Simulation summary

HgCaP in P6̄2m, No. 189 by GGA-PBE => formation enthalpy -0.55 eV per atom
α′-InAg₃ by GGA-PBE => formation enthalpy -0.04 eV per atom